Crystal	System	Method	Remark	Isotropic ¹⁷O hyperfine coupling a [MHz]	Axial ¹⁷O hyperfine coupling b (A∥ = a + 2b) [MHz]	Quadrupole coupling eQVzz/h of ¹⁷O [MHz]	Field-gradient asymmetry η	Net spin on the atom (in its Voronoi cell) [electrons]	Net s spin on the atom (in its PAW sphere) [electrons]
monoclinic hafnium dioxide	complex of nitrogen incorporated on the oxygen sublattice and niobium incorporated on the hafnium sublattice, charge +1, spin 1/2, on the O site with 3 Hf at a mean 2.08 Å, about C1 symmetry, nucleus: O with 1 Nb at 1.92 Å and 2 Hf at 2.15 to 2.23 Å, 2.65 Å from the atom with the most spin	HSE06 hybrid DFT	this charge is never the stable one	-15.6	-11.6	-1.45	0.86	0.068	0.002